{"compound": "VMoS₂Se₂", "space_group": "R3m", "system": "-0.8% isotropic strain within the (0001) plane", "method": "r2SCAN+D3(BJ)", "lattice constant a [angstrom]": 3.217, "cell length c [angstrom]": 37.53, "crystal density [g/cm^3]": 5.465, "mean nearest-neighbour distance [angstrom]": 2.413, "min. S–1NN distance [angstrom]": 2.341, "longest S bond length in the first coordination shell [angstrom]": 2.400}
{"compound": "SnZr3Se6Te2", "space_group": "P3m1", "system": "at 4.5 GPa", "method": "r2SCAN+rVV10", "lattice constant a [angstrom]": 3.768, "cell length c [angstrom]": 24.02, "crystal density [g/cm^3]": 6.305, "mean nearest-neighbour distance [angstrom]": 2.706}
{"compound": "Fe₄Sb₄Se₃S", "space_group": "P1", "system": "at 5 GPa", "method": "r²SCAN", "lattice constant a [angstrom]": 5.981, "unit cell dimension b [angstrom]": 6.080, "cell length c [angstrom]": 6.085, "crystal density [g/cm^3]": 8.003, "mean nearest-neighbour distance [angstrom]": 2.344, "min. S–1NN distance [angstrom]": 2.204}
{"compound": "AsCl₅", "space_group": "C2/m", "system": "at 1.5 GPa", "method": "HSE06+D3", "lattice constant a [angstrom]": 15.51, "unit cell dimension b [angstrom]": 7.850, "cell length c [angstrom]": 8.792, "crystal density [g/cm^3]": 2.768, "mean nearest-neighbour distance [angstrom]": 2.185, "min. As–1NN distance [angstrom]": 2.077}
{"compound": "Co₃Cu₃Sn₂", "space_group": "Pmmm", "system": "under uniaxial strain of -2% in the [010] direction", "method": "GGA-PBEsol", "lattice constant a [angstrom]": 3.783, "unit cell dimension b [angstrom]": 3.705, "cell length c [angstrom]": 7.306, "crystal density [g/cm^3]": 9.807, "mean nearest-neighbour distance [angstrom]": 2.598, "min. Sn–1NN distance [angstrom]": 2.603}
{"compound": "Ba₂TlNbO₆", "space_group": "R3̄", "system": "under uniaxial strain of +1.6% in the [0001] direction", "method": "HSE06", "lattice constant a [angstrom]": 5.918, "cell length c [angstrom]": 14.72, "crystal density [g/cm^3]": 7.451, "mean nearest-neighbour distance [angstrom]": 2.168, "min. Nb–1NN distance [angstrom]": 1.981, "longest Nb bond length in the first coordination shell [angstrom]": 1.981}
{"compound": "Mn₃Co₂Ni₇", "space_group": "Pmmm", "system": "under uniaxial strain of -0.75% in the [100] direction", "method": "GGA-PBEsol", "lattice constant a [angstrom]": 3.440, "unit cell dimension b [angstrom]": 3.514, "cell length c [angstrom]": 10.54, "crystal density [g/cm^3]": 9.037, "mean nearest-neighbour distance [angstrom]": 2.453, "min. Co–1NN distance [angstrom]": 2.444}
{"compound": "InGa₂Al₃N₆", "space_group": "P3m1", "system": "-1.5% isotropic strain within the (0001) plane", "method": "GGA-PBEsol", "lattice constant a [angstrom]": 3.150, "cell length c [angstrom]": 15.78, "crystal density [g/cm^3]": 5.133, "mean nearest-neighbour distance [angstrom]": 1.915, "min. In–1NN distance [angstrom]": 2.058, "longest In bond length in the first coordination shell [angstrom]": 2.165}